Crystal, Symmetry, Case, Theory, Remark, Result
beta-silicon nitride, -, "H–H complex (Hᵢ–Hᵢ), charge -1, spin 1/2, about Cs symmetry, nucleus: Si with 4 N at 1.74 to 1.85 Å, with the most spin, mean of 2 alike", PBEsol on HSE06 geometries, this charge is never the stable one, Voronoi spin population of the atom 0.219 electrons
c-silicon, -, "vacancy–O complex (v(Si)–Oᵢ), charge -1, spin 1/2, about C2v symmetry, nucleus: Si with 4 Si at 2.36 to 2.38 Å, 2.38 Å from the atom with the most spin, mean of 2 alike", PBEsol on HSE06 geometries, -, Voronoi spin population of the atom 0.041 electrons
low quartz (silica), -, "F at an interstitial site (Fᵢ), charge 0, spin 1/2, about C1 symmetry, nucleus: Si with 4 O at 1.60 to 1.68 Å, 1.68 Å from the atom with the most spin", HSE06, -, Voronoi spin population of the atom -0.004 electrons; s-projected spin magnetization within the atom's PAW sphere -0.004 electrons; p-projected spin magnetization within the atom's PAW sphere -0.007 electrons; d-orbital spin population in the atom's PAW sphere 0.001 electrons
wurtzite GaN, P63mc, "P on N's site next to interstitial F, charge 0, spin 1/2, about Cs symmetry, nucleus: F with 1 P at 2.07 Å, 3 Ga at 2.08 to 2.11 Å and 2 N at 2.36 Å, part of the defect, 2.07 Å from the atom with the most spin", PBEsol on HSE06 geometries, this charge is never the stable one, Voronoi spin population of the atom 0.128 electrons
4H-silicon carbide, -, "Cr on the Si site (CrSi), 4H polytype, charge -1, spin 3/2, on the quasi-cubic site of Si, about Cs symmetry, nucleus: Si with 4 C at 1.85 to 1.89 Å, 3.08 Å from the atom with the most spin, mean of 4 alike", r2SCAN on HSE06 geometries, -, Voronoi spin population of the atom 0.023 electrons
monoclinic hafnia, -, "Ni on the Hf site (NiHf), charge -1, spin 1/2, about C1 symmetry, nucleus: Hf with 7 O at 2.04 to 2.25 Å, 3.78 Å from the atom with the most spin", r2SCAN on HSE06 geometries, the ground state is unsure, Voronoi spin population of the atom -0.001 electrons
wurtzite ZnO, P63mc, "P on O's site, charge 0, spin 1/2, about C1 symmetry, nucleus: P with 4 Zn at 2.26 to 2.29 Å, part of the defect and with the most spin", r2SCAN on HSE06 geometries, -, Voronoi spin population of the atom 0.501 electrons